Cd3B2Pb3C2 [P-6m2], keeping the Cd3B2Ge3C2 lattice; DFT (LDA); mean density of states in a window of roughly ±0.2 eV centred on EF 0.302 states/eV per atom
NbTaSi2 [P4/mmm], on the lattice of HfTaSi2; DFT-PBEsol; mean density of states in a window of roughly ±0.2 eV centred on EF 0.665 states/eV per atom; mean carrier speed at the Fermi energy 5.298 10⁵ m/s; Hill shear modulus 59.47 GPa; E_Hill 155.3 GPa; elastic stiffness c11 209.3 GPa; elastic stiffness c12 149.7 GPa
KCu4As2 [R-3m], (0001) in-plane biaxial strain of +1.5%; PW91; mean density of states in a window of roughly ±0.2 eV centred on EF 0.318 states/eV per atom; E_strained − E_unstrained 4.523 meV/atom; mean in-plane normal stress in the tension-positive convention 2.623 GPa
NiFeSe2 [P-4m2]; rev-vdW-DF2 (remark: not the ground state); mean density of states in a window of roughly ±0.2 eV centred on EF 0.877 states/eV per atom; mean carrier speed at the Fermi energy 2.461 10⁵ m/s; spin polarization ratio near the Fermi energy 49.28 %; largest atomic spin magnetic moment 1.341 Bohr magnetons
Sc2SeTe2 [R-3m]; DFT (LDA); mean density of states in a window of roughly ±0.2 eV centred on EF 0.143 states/eV per atom; Hill shear modulus 25.18 GPa; E_Hill 61.23 GPa; elastic stiffness c11 89.03 GPa; elastic stiffness c12 18.47 GPa; elastic stiffness c13 15.71 GPa
ordered Sn0.5Ge0.25Si0.25 [Pmm2], +1% uniaxial deformation along [001], cell otherwise fixed; DFT-PBE (remark: doubtful); mean density of states in a window of roughly ±0.2 eV centred on EF 0.085 states/eV per atom
Li2SeP [R-3m], keeping the Ag2SeP lattice; DFT-PBEsol; mean density of states in a window of roughly ±0.2 eV centred on EF 0.735 states/eV per atom; mean carrier speed at the Fermi energy 4.257 10⁵ m/s
CsCl-type CoFe; DFT-PBE; mean density of states in a window of roughly ±0.2 eV centred on EF 0.641 states/eV per atom; spin polarization ratio near the Fermi energy -53.65 %; largest atomic spin magnetic moment 2.848 Bohr magnetons [measured: ordered moment = 3 μB (B2, for Fe, ordered alloy, approximate value, polarised neutron diffraction)]
ScTaO2 [Pnnm], (100) in-plane biaxial strain of +1%; DFT-PBE; mean density of states in a window of roughly ±0.2 eV centred on EF 0.300 states/eV per atom
CdZr2NiIn [Cmmm]; AM05; mean density of states in a window of roughly ±0.2 eV centred on EF 0.609 states/eV per atom
gamma-molybdenum monocarbide [P-6m2]; DFT-PBE; mean density of states in a window of roughly ±0.2 eV centred on EF 0.207 states/eV per atom; mean carrier speed at the Fermi energy 5.777 10⁵ m/s
Sc2Ni2SnSe [R3m], keeping the Sc2Ni2SnTe lattice; DFT-PBEsol (remark: doubtful); mean density of states in a window of roughly ±0.2 eV centred on EF 0.124 states/eV per atom
PbZn2SSe2 [P-3m1]; DFT (LDA); mean density of states in a window of roughly ±0.2 eV centred on EF 0.072 states/eV per atom
rocksalt lanthanum monosulfide; DFT-PBE; mean density of states in a window of roughly ±0.2 eV centred on EF 0.579 states/eV per atom; mean carrier speed at the Fermi energy 6.894 10⁵ m/s
Ti2Ga3 [P4/m]; DFT-PBE; mean density of states in a window of roughly ±0.2 eV centred on EF 0.560 states/eV per atom
NiCu2Zn [P4/mmm], pressure: 4 GPa; DFT-PBE; mean density of states in a window of roughly ±0.2 eV centred on EF 0.281 states/eV per atom; mean carrier speed at the Fermi energy 6.366 10⁵ m/s
iron(III) niobate (FeNbO4) [Cmmm]; DFT-PBE (remark: not the ground state; doubtful); mean density of states in a window of roughly ±0.2 eV centred on EF 0.102 states/eV per atom; spin polarization ratio near the Fermi energy -29.88 %
Ag3In3Bi2 [Pm], at 3 GPa; DFT-r2SCAN; mean density of states in a window of roughly ±0.2 eV centred on EF 0.365 states/eV per atom
Mg2PtPb [P63/mmc]; DFT-PBEsol; mean density of states in a window of roughly ±0.2 eV centred on EF 0.197 states/eV per atom
CsLaTi2Se6 [P-6m2]; AM05; mean density of states in a window of roughly ±0.2 eV centred on EF 0.367 states/eV per atom
SnAl2 [Immm], pressure: 4 GPa; DFT (LDA); mean density of states in a window of roughly ±0.2 eV centred on EF 0.433 states/eV per atom; mean carrier speed at the Fermi energy 14.32 10⁵ m/s
Y4Se3 [R-3m]; DFT-r2SCAN; mean density of states in a window of roughly ±0.2 eV centred on EF 0.553 states/eV per atom; Hill shear modulus 38.25 GPa; E_Hill 97.27 GPa; elastic stiffness c11 124.0 GPa; elastic stiffness c12 30.60 GPa; elastic stiffness c13 54.49 GPa
BaAs2 [P6/mmm]; PW91; mean density of states in a window of roughly ±0.2 eV centred on EF 0.491 states/eV per atom
ordered W0.5Mo0.5N [P-3m1]; DFT-PBEsol; mean density of states in a window of roughly ±0.2 eV centred on EF 0.435 states/eV per atom; mean carrier speed at the Fermi energy 7.402 10⁵ m/s